Simulation summary

According to HSE06+D3(BJ), CuC2NH2Br (space group P-1) (+1.2% biaxial strain in the (010) plane) has a calculated energy gap of 2.2 eV.
At the HISS level, Nb3As (space group No. 223) shows a calculated energy gap of 0.0 eV. Experiment gives Nb3As (Ti3P type, P42/n) a band gap of 0 eV (a metal, no gap).